DFT results

Ba2IrO4 in I4/mmm, #139, Te(Ir) defect, substitution level 1/5 by HSEsol => mean density of states in a window of roughly ±0.4 eV centred on EF 0.207 states/eV per atom
(11-20)-oriented PdCu2Sn2 surface in P-6m2, #187, film thickness 4.4 Å by r2SCAN+SOC => E_vac − EF 4.6 eV